Simulation summary

r²SCAN shifted to the HSE06 gap run on Ba3ZnNp2O9 (P-3m1) finished: long-wavelength refractive index = 2.08, high-frequency dielectric constant ε_∞ = 4.33, n(589 nm) = 2.15, birefringence in the long-wavelength limit = 0.042, optical birefringence at 589 nm = 0.085, optical absorption edge at 1 μm⁻¹ (direct transitions only) = 2.69 eV
r²SCAN run on Sc4Ir2Ga (R-3m) finished: Ga-site V_zz = -1.43 ×10²¹ V/m², η of the EFG at Ga = 0.00, magnitude of the Ga quadrupole coupling constant = 5.92 MHz, frequency of the uppermost Ga NQR line = 2.96 MHz
r²SCAN+U+rVV10 run on NaBiMnCl6 (P-31c, no. 163) finished: mean Bader basin volume V_Bader of Na = 9.5 Å^3, mean Bader basin volume V_Bader of Bi = 20.2 Å^3, mean Bader basin volume V_Bader of Mn = 11.2 Å^3, mean Bader basin volume V_Bader of Cl = 31.9 Å^3
r²SCAN run on MgCr2Al10 (Cmcm) finished: net magnetization = 0.39 Bohr magnetons per atom
r²SCAN run on Sr2Pt4CuP3 (P-4m2, no. 115) finished: free-carrier plasma frequency = 4.17 eV, v_F,rms = 5.50 ×10⁵ m/s, resistivity–mean free path product (ρλ) = 15.9 ×10⁻¹⁶ Ω m², minimum plasma frequency = 2.98 eV, Drude plasma energy (maximum over directions) = 4.66 eV, resistivity–mean free path product along the best axis = 12.7 ×10⁻¹⁶ Ω m²
r²SCAN run on Y2TeO6 (P321, no. 150) finished: E_f = -2.78 eV per atom
r²SCAN run on Sr5Pt2Ag2 (Cmce) finished: N(E_F) = 0.46 per eV per atom
r²SCAN run on SrCuScS3 (Cmcm) finished: B/G = 1.96, longitudinal sound velocity v_L = 5.28 km/s, speed of sound (transverse waves) = 2.91 km/s, Debye sound velocity v_D = 3.24 km/s, Debye temperature θ_D = 355 K, minimum lattice thermal conductivity κ_min = 0.84 W/(m·K)
r²SCAN+rVV10 run on TlGeBr3 (Pnma, no. 62) finished: shortest Ge–Br distance = 2.56 Å, shortest Tl–Br distance = 3.38 Å
r²SCAN run on Ca2Ir3PdAs4 (P-4m2, no. 115) finished: small-sphere absorption in water over the 400–700 nm range = 24 μm²/μm³, small-sphere absorption in water over the 700–1350 nm range = 6.5 μm²/μm³
r²SCAN run on Sr2Cu4Ga3Sn (P-4m2, no. 115) finished: unscreened Drude ħω_p = 4.95 eV, minimum unscreened ħω_p over polarizations = 2.30 eV, lowest plasmon energy ħω_pl = 12.66 eV, localized surface plasmon resonance quality factor −ε_1/ε_2 at 633 nm = 1.0, solar absorptance α_s (opaque) = 31 %, visible light transmittance of a 10 nm film = 33 %
r²SCAN run on Sr4Cu2WMoO12 (P4/m) finished: dE_g/dP = -25.7 meV/GPa, theoretical ∂E_g/∂(ln V) = 3.56 eV, d(log moment)/d(log volume) = 0.08, B = 139 GPa
HSE06 run on K2SrTh2Mo6O24 (P-1) finished: theoretical band gap E_g = 4.02 eV
r²SCAN run on K2Os3NbO12 (C2) finished: magnitude of the Nb quadrupole coupling constant = 31.7 MHz, frequency of the uppermost Nb NQR line = 4.86 MHz
r²SCAN run on SrIrAl4Si2 (P4/mmm, no. 123) finished: magnitude of the Al quadrupole coupling constant = 10.2 MHz, frequency of the uppermost Al NQR line = 2.78 MHz, Si-site V_zz = 1.53 ×10²¹ V/m², η of the EFG at Si = 0.00
r²SCAN run on Na10CaSn12 (I-43m, no. 217) finished: E_f = -0.33 eV per atom